Computed values

## Ba4Ga2HfTeO12 [R-3m]
HSEsol results
mass density: 7.57 g/cm³
decomposition energy (negative if stable): 18 meV per atom

## Tl$_{4}$TiO$_{4}$ [P4$_{2}$/n], (312) slab
r2SCAN+rVV10 results
E$_{surf}$: 0.4 J m⁻²

## Zr2Ir2SnTe [P-4m2], (112) surface
r2SCAN meta-GGA results
remark: on (112), next to Ir and Zr
final-state energy for CH$_{4}$ dissociation onto adjacent sites (r2SCAN): -0.83 eV

## RbNaGe$_{2}$O$_{5}$ [P2$_{1}$/c]
PBE0 results
PBE0 band gap: 5.65 eV

## Ag$_{15}$Cd$_{4}$O$_{20}$ [R3]
r2SCAN meta-GGA results
magnetization M: 0.0 μ_B/atom

## perovskite LaRhO$_{3}$, (201) slab
r2SCAN+rVV10 results
remark: about 0.4 eV less on a face of like energy
IE (semilocal DFT): 3.95 eV
semi-local DFT electron affinity (EA): 3.09 eV

## AgCo$_{3}$GeO$_{8}$ [R$\bar{3}$m]
r2SCAN meta-GGA results
E$_{f}$: -1.2 eV atom⁻¹

## Bi2IrNi4Ta [P4/mmm, No. 123]
r2SCAN meta-GGA results
magnetization M: 0.0 μ_B/atom

## BeSi$_{2}$CN$_{2}$ [Cmc2$_{1}$], vanadium dopant on a Be site
the study of a defect (r2SCAN, against HSE06's band edges) results
defect formation energy for a midgap Fermi level, minimized over the allowed atomic chemical potentials: 1.98 eV

## Ni$_{6}$GaGe$_{2}$Sb [Cmcm]
r2SCAN meta-GGA results
mass density: 8.87 g/cm³
decomposition energy (negative if stable): 88 meV per atom
cohesive energy per atom: 4.31 eV atom⁻¹
density of states at the Fermi level: 0.42 per eV per atom

## Ta7W [Pm-3]
r2SCAN+rVV10 results
mass density: 16.77 g/cm³
decomposition energy (negative if stable): 63 meV per atom
cohesive energy per atom: 8.32 eV atom⁻¹
density of states at the Fermi level: 1.16 per eV per atom

## Sc$_{4}$Sn$_{3}$O$_{12}$ [P$\bar{1}$]
r2SCAN meta-GGA results
E$_{f}$: -2.9 eV atom⁻¹

## Fe3Co [P4/mmm]
r2SCAN meta-GGA results
G-modulus: 106 GPa
tensile modulus: 270 GPa

## NbVO$_{5}$ [P4/n], (001) slab
r2SCAN+rVV10 results
IE (semilocal DFT): 9.05 eV
semi-local DFT electron affinity (EA): 6.76 eV

## LuTi2B6 [R-3m], (11-23) surface
r2SCAN meta-GGA results
work function Φ: 4.0 eV

## NbNi3 [Pmmn]
r2SCAN meta-GGA results
magnetization M: 0.0 μ_B/atom